First-principles data

A (100) slab of LaNi2Si2 in I4/mmm, No. 139 (4.1 Å film) was studied in PBEsol (remark: doubtful), where its average DOS within approximately ±0.2 eV of the Fermi level equals 0.829 states/eV per atom.

Within PBE, a (010) slab of W3Ge2Si4 in C2/m, No. 12 (4.6 Å film) is found to have an average DOS within approximately ±0.2 eV of the Fermi level of 0.572 states/eV per atom.